Simulation summary

According to r2SCAN+rVV10//PBE0-D3(BJ), the gas-phase reaction Cu2(Me-amd)2 → 2 Cu(Me-amd) (Me-amd: N,N'-dimethylacetamidinate) (remark: not checked against measurements) has a dissociation enthalpy ΔH_diss at 298 K of 467.4 kJ/mol.
At the RPBE//rev-vdW-DF2 level, the reaction CuI* + SiH3* → Cu* + SiH3I* on Cu(111) (remark: this method puts whole depositions too far uphill) shows a reaction energy with each species adsorbed separately of 1.00 eV.